VNi2Al3 in P4/mmm, (110) surface, 3.9 Å film
functional: WC
work function: 4.2 eV

(110) RhIr4Mo5 surface in P4/mmm, no. 123, 7.7-Å-thick slab
functional: GGA-PBEsol
work function: 4.8 eV

(100) In5Ni2Zr surface in I4/mmm, no. 139, 8.6-Å-thick slab
functional: LDA
work function: 4.3 eV

(110) Au3Ge2 surface in P-1, no. 2, 8.9-Å-thick slab
functional: LDA
work function: 5.0 eV